{"formula": "Ba2CoWO6", "sg": "Fm-3m", "xc": "PBEsol+U", "highest polar longitudinal optical phonon frequency [cm^-1]": 699}
{"formula": "tetragonal InZn2AgS4", "sg": "I-42m, #121", "case": "positive charge carriers (holes)", "xc": "r2SCAN + spin-orbit coupling", "thermopower at 600 K for a doping level of 1e+18 cm⁻³ [uV/K]": 706, "thermopower at 600 K for a doping level of 1e+19 cm⁻³ [uV/K]": 508, "thermopower at 600 K for a doping level of 1e+20 cm⁻³ [uV/K]": 315, "thermopower at 600 K for a doping level of 1e+21 cm⁻³ [uV/K]": 150}
{"formula": "monoclinic lead titanate", "sg": "P2/c, #13", "xc": "r²SCAN", "average frequency weighted by the Pb partial VDOS [cm^-1]": 84, "average frequency weighted by the Ti partial VDOS [cm^-1]": 378, "average frequency weighted by the O partial VDOS [cm^-1]": 375}
{"formula": "Ba2Sn", "sg": "Pnma", "case": "at 300 K", "xc": "r²SCAN", "wavenumber below which vibrational modes carry 50% of the heat current [cm^-1]": 25, "wavenumber below which vibrational modes carry 90% of the heat current [cm^-1]": 78}
{"formula": "orthorhombic SnBaSi2O6", "sg": "Cmcm, #63", "case": "at 600 K", "xc": "r²SCAN", "a-axis lattice thermal conductivity of a single 100 nm grain [W/mK]": 1.8, "lattice contribution to the thermal conductivity along b within one grain of size 100 nm [W/mK]": 1.1, "intragrain lattice thermal conductivity along c for a grain size of 100 nm [W/mK]": 2.5}
{"formula": "KIrF6", "sg": "R-3", "xc": "r²SCAN", "remark": "In frozen waves, with the same functional and other k-points, the mode nearest to the one at 496 cm⁻¹ lies at 606, so that frequency is doubtful", "percentage change in lattice constant a for a volume change of 1%": 0.32, "percent change in lattice parameter c per 1% change in volume": 0.36}
{"formula": "orthorhombic ScGd3O6", "sg": "Cmc21, #36", "case": "at 600 K", "xc": "r²SCAN", "phonon frequency below which 50% of the heat is carried for a grain size of 100 nm [cm^-1]": 54, "phonon frequency below which 90% of the heat is carried for a grain size of 100 nm [cm^-1]": 282}
{"formula": "monoclinic PdNb2S5", "sg": "C2/m, #12", "case": "positive charge carriers (holes)", "xc": "r2SCAN + spin-orbit coupling", "remark": "The undoped crystal's own electrons and holes change the coefficient by 10 μV/K or more up to 10²¹ per cm³ at 300 K, up to 10²¹ at 600 K and up to 10²¹ at 900 K, and the second set's often at heavier doping and lower temperature too. Those values, of which some even have their sign reversed, hang on the overlap, and on giving electrons and holes the same relaxation time. r2SCAN can close a real gap. HSE06 gives these bands no gap", "max. power factor/τ (T = 300 K) [×10¹⁰ W/(m K² s)]": 0.98, "max. power factor/τ (T = 600 K) [×10¹⁰ W/(m K² s)]": 0.43, "max. power factor/τ (T = 900 K) [×10¹⁰ W/(m K² s)]": 0.13}